DFT results

PET-OMAD-S (machine-learned potential) predicts that InGaNAs [Pmc21] has a Debye temperature from elastic constants of 322.1 K.

DFT-PBEsol gives MgHfTiAg [Cmm2] a Debye temperature from elastic constants of 299.9 K.

DFT-PBEsol gives CuZn2Al [I4/mmm] a Debye temperature from elastic constants of 222.5 K.

DFT-r2SCAN predicts that MgCd3Se2Te2 [Cm] has a Debye temperature from elastic constants of 181.6 K.